Mg3Cu2In [P4/mmm], -0.75% biaxial strain in the (001) plane / PET-MAD-S 1.6 (machine-learned potential) / minimum optical phonon frequency ω<sub>min</sub> at the Γ point (imaginary modes negative): 66.47 cm^-1
Ag<sub>2</sub>In<sub>2</sub>Se<sub>3</sub>Te [C2] / HSE / formation enthalpy: -0.5 eV atom⁻¹
rhombohedral graphite (C) [R-3m], +1.12% shear strain between [1-100] and [11-20] / GFN1-xTB (tight binding) / total energy per atom referenced to zero strain: 1.393 meV per atom / shear stress τ: 4.666 GPa
Sc<sub>2</sub>MnAgC [P4/mmm], [001] axis strained uniaxially by +1.5% / r²SCAN / net magnetization: 0.0 μ_B/atom
FePtCoNi5 [P4/mmm] / DFT-LDA / near-Fermi-level density of states (DOS, window half-width ≈ 0.2 eV): 1.254 states/eV per atom / spin polarization near the Fermi level: -61.09 % / maximum local spin moment: 2.738 μB
AlB<sub>2</sub>N<sub>3</sub> [P3m1] / HSE / calculated bandgap energy: 4.4 eV
Rh<sub>3</sub>Al [Pm-3m] / MACE-MPA-0 (machine-learned potential) / formation enthalpy: -0.5 eV atom⁻¹
Sr<sub>2</sub>PdAg [R3m] / r²SCAN+D3(BJ) / calculated bandgap energy: 0.0 eV
TiNiCuAl [F-43m] / HSE12s / volume per atom: 13 Å³/atom
CdSn<sub>4</sub>O<sub>5</sub> [I-4m2], lattice parameters set to CdZn<sub>4</sub>O<sub>5</sub> values / GGA-PBEsol / average nearest-neighbor distance ⟨d<sub>NN</sub>⟩: 1.997 angstrom / ⟨d<sub>NN</sub>⟩ (Sn site, 4-fold coordination): 2.011 angstrom
SnGe<sub>4</sub> [R3m], [0001] axis strained uniaxially by -1.6% / revTPSS / near-Fermi-level density of states (DOS, window half-width ≈ 0.2 eV): 0.042 states/eV per atom
Gd<sub>3</sub>Rb<sub>2</sub>TlS<sub>6</sub> [C2/m] / GGA-PBEsol / volume per atom: 26 Å³/atom
La<sub>2</sub>Y<sub>2</sub>O [P4/mmm] / r²SCAN+D3(BJ) / near-Fermi-level density of states (DOS, window half-width ≈ 0.4 eV): 0.907 states/eV per atom
KInMo2O8 [P-3m1] / r²SCAN (remark: doubtful) / directional harmonic mean hole mass ⟨1/m<sub>h</sub>*⟩⁻¹: 2.865 m_0
InAl<sub>3</sub>O<sub>6</sub> [Cm] / GGA-PBEsol / bulk modulus: 166 GPa
stannite CuZn<sub>2</sub>InS<sub>4</sub> [I-42m] / r²SCAN+D3(BJ) / formation enthalpy: -0.9 eV atom⁻¹
Nb<sub>5</sub>Ni [Cmmm], (001) biaxial strain, ε = -1% / HSE / near-Fermi-level density of states (DOS, window half-width ≈ 0.2 eV): 0.707 states/eV per atom / total energy per atom referenced to zero strain: 3.102 meV per atom / average in-plane stress (σ<sub>xx</sub> + σ<sub>yy</sub>)/2 (tensile > 0): -2.879 GPa
RuRh [P4/mmm] / mBEEF / near-Fermi-level density of states (DOS, window half-width ≈ 0.4 eV): 0.991 states/eV per atom
face-centered cubic Ag, (110) biaxial strain, ε = -0.75% / HSE / near-Fermi-level density of states (DOS, window half-width ≈ 0.2 eV): 0.232 states/eV per atom / mean magnitude of the group velocity on the Fermi surface: 16.27 10⁵ m/s
Pt2P3N [P21] / optB86b-vdW (remark: doubtful: the gap is so narrow that the bands may be inverted) / directional harmonic mean hole mass ⟨1/m<sub>h</sub>*⟩⁻¹: 0.240 m_0
Ba<sub>5</sub>In [P4/mmm] / rev-vdW-DF2 (remark: doubtful: it includes the strain energy of another functional's geometry) / formation enthalpy: -0.1 eV atom⁻¹
SrCa<sub>2</sub>LaIr [P4/mmm] / r²SCAN / formation enthalpy: -0.3 eV atom⁻¹
InGa<sub>2</sub>P<sub>3</sub> [I-4m2], pressurized to 4 GPa / PET-MAD-S 1.6 (machine-learned potential) / volume per atom: 21 Å³/atom
SnPb<sub>3</sub>Te<sub>4</sub> [Pm-3m] / rVV10+SOC / volume per atom: 35 Å³/atom
ScAs<sub>3</sub>Se<sub>6</sub> [R3m] / PET-OMat-S+D3(BJ) (machine-learned potential) / bulk modulus: 36 GPa
YSc5Al4 [P4/mmm] / DFT-LDA / volume per atom: 20 Å³/atom
PdSe<sub>2</sub>F [C222<sub>1</sub>], [100] axis strained uniaxially by +1% / MACE-MPA-0 (machine-learned potential) / total energy per atom referenced to zero strain: 0.152 meV per atom / uniaxial stress (tension positive): 0.239 GPa
ZrHf<sub>2</sub>Ru [P4mm] / r²SCAN / near-Fermi-level density of states (DOS, window half-width ≈ 0.2 eV): 0.988 states/eV per atom / mean magnitude of the group velocity on the Fermi surface: 3.604 10⁵ m/s / isotropically averaged Drude plasma energy: 4.473 eV / bare in-plane plasma frequency ω<sub>p</sub>,ab: 4.848 eV / bare c-axis plasma frequency ω<sub>p</sub>,c: 3.611 eV / orientation-averaged ρλ product: 10.54 10⁻¹⁶ Ω m²
Ca<sub>4</sub>AgAu<sub>3</sub>P<sub>4</sub> [Imm2] / r²SCAN / formation enthalpy: -1.0 eV atom⁻¹
TaHfMoP<sub>3</sub> [R3] / GGA-PBEsol / minimum optical phonon frequency ω<sub>min</sub> at the Γ point (imaginary modes negative): 142.9 cm^-1
AgCuAl2O4 [P-6m2] / LDA+U / VRH shear modulus G: 73.59 GPa / modulus of elasticity (Hill average): 195.3 GPa / C<sub>11</sub>: 322.4 GPa / C<sub>12</sub>: 89.23 GPa / C<sub>13</sub>: 86.67 GPa
orthorhombic tridymite (SiO<sub>2</sub>) [C222<sub>1</sub>], (001) biaxial strain, ε = -1% / r²SCAN+rVV10 / total energy per atom referenced to zero strain: 0.642 meV per atom / average in-plane stress (σ<sub>xx</sub> + σ<sub>yy</sub>)/2 (tensile > 0): -0.728 GPa